{"compound": "InAlPAs", "space_group": "#25", "system": "+3% biaxial strain in the (001) plane", "method": "DFT-r2SCAN", "longest P bond length in the first coordination shell [angstrom]": 2.577, "relative change in the (001) interplanar spacing [%]": -3.230}